| compound | case | method | remark | result |
|---|---|---|---|---|
| slab model of the orthorhombic Pca21 Hf$_{0.5}$Zr$_{0.5}$O$_{2}$ (101) surface (free-standing, 8 cation layers) | polar c axis, layer-by-layer Hf/Zr ordering, 3 adsorbed H$_{2}$O per face per 37 Å² surface unit cell | LDA on r2SCAN+rVV10 geometries | not checked against measurements; includes the effect of the field from its faces' net charge; it may have no barrier to the lower form; only metastable | excess energy per surface area (mean of both faces, relative to the crystal and free H2O at 0 K) -0.265 J/m²; energy relative to the bulk monoclinic (P21/c) phase and free H2O at 0 K -32.7 meV per cation |
| a free-standing (001) film of 6 cation layers cut from polar orthorhombic (Pca21) HfO2 | polar axis c, with 1 H2O taken up on each face per 26 Å² cell, faces named by its polarization as cut | r2SCAN+rVV10 | not checked against measurements; the film left that phase as it relaxed, and what it became depends on the search | excess energy per surface area (mean of both faces, relative to the crystal and free H2O at 0 K) 0.975 J/m²; energy relative to the bulk monoclinic (P21/c) phase and free H2O at 0 K 310.6 meV per cation |
| substrate-free ZrO$_{2}$ film 6 cation layers thick, cut parallel to the (001) plane of the monoclinic P21/c crystal | uncapped, lattice free to relax in plane, pre-relaxation areas | PBEsol on r2SCAN+rVV10 geometries | not checked against measurements; the film left that phase as it relaxed, and what it became depends on the search | excess energy per surface area (mean of both faces, relative to the crystal) 1.044 J/m²; energy relative to the bulk monoclinic (P21/c) phase 291.6 meV per cation; magnitude of the difference between its faces' vacuum levels 0.00 eV |